{"formula": "Ni₂AsO₆", "sg": "P312", "xc": "r2SCAN+U", "formation energy [eV/atom]": -1.01}